Crystal, Case, Functional, Remark, Result
single molybdenum adatom on a bare InAs(110) surface, -, HSE06+D3(BJ)//r²SCAN+rVV10, "the same calculation in r2SCAN+rVV10 missed its lab check on metal adatoms; the adatom is metastable, as it's lower once it enters or rearranges the surface; it lies within the top layers, so is no ordinary adatom; functionals disagree on its spin", adsorption energy relative to the free atom (negative = bound) -2.604 eV
solid Li(C17H35N4) (C17H35N4 has SMILES CCN(CC)CCN=C(C)C=C(C)[N-]CCN(CC)CC), "molecular crystal, space group P-1, Z = 4 in the primitive cell", rev-vdW-DF2, this method missed its lab check on differences between like compounds; this functional's sublimation energies depend on the pseudopotentials, vibrationless sublimation energy Δ_subE at 0 K 134.7 kJ/mol; approximate solid-to-gas enthalpy change at 298 K (static energy change − 2RT) 129.7 kJ/mol; E_coh (relative to isolated molecules at the in-crystal geometry) 142.5 kJ/mol; energy of the gas-phase optimised molecule relative to the isolated molecule in its crystal conformation -7.8 kJ/mol